Calculated properties

Formula & System & Functional & Remark & Lower limit of log10(uptake rate on TiN(100) / uptake rate on SiO2) at 150 °C & Lower limit of log10(uptake rate on TiN(100) / uptake rate on SiO2) at 250 °C & Lower limit of log10(uptake rate on TiN(100) / uptake rate on SiO2) at 350 °C & Upper-bound log10 uptake-rate ratio TiN(100)/SiO2 at 150 °C & Upper-bound log10 uptake-rate ratio TiN(100)/SiO2 at 250 °C & Upper-bound log10 uptake-rate ratio TiN(100)/SiO2 at 350 °C \\
\hline
bare TiN(100) versus amorphous SiO2 with 4.1 OH per nm² & initial uptake of (benzene)(1,3-cyclohexadiene)ruthenium after the inhibitor aniline (100 Pa; a layer with a one-molecule gap in each cell wherever it stays), precursor at 10 Pa & transition-state theory on rev-vdW-DF2//r2SCAN+rVV10 (no better than guessing on published processes) & this method missed its lab check on sticking probabilities; first steps on ideal surfaces, not a film's selectivity; one patch of a glass that a learned potential made; the limits are for a further step that takes 1 s or no time; the slab has a lower form; this approach missed its lab check on selectivity; uptake on SiO2 may be too low; uptake on TiN(100) is rough & -26.5 & -21.3 & -17.8 & -23.1 & -16.0 & -11.1 \\